Simulation summary

compound  system  theory  remark  result
GaMe3 adsorbed on hydroxylated monoclinic HfO2(-111), with 2.3 terminal OH and 2.3 bridging OH per nm²  coverage 0.76 per nm², intact  RPBE-D3//r2SCAN+rVV10  not checked against measurements  adsorption energy (negative if bound) -0.95 eV
N–O bond cleavage in adsorbed NO on Ir(111), leaving N* and O*  -  harmonic transition-state theory on rev-vdW-DF2  this method missed its lab check on barriers  lg(k_fwd/s⁻¹) at 200 °C 0.1; lg(k_fwd/s⁻¹) at 300 °C 2.4; lg(k_fwd/s⁻¹) at 400 °C 4.0; log₁₀(k_−1/s⁻¹), reverse step, per site with θ = 1 for each reacting adsorbate, T = 300 °C -6.4